DFT results

| Crystal | Symmetry | Functional | Modulus of rigidity [GPa] | Young's modulus E [GPa] |
|---|---|---|---|---|
| hexagonal Ga2La | P6/mmm, No. 191 | r2SCAN | 58 | 137 |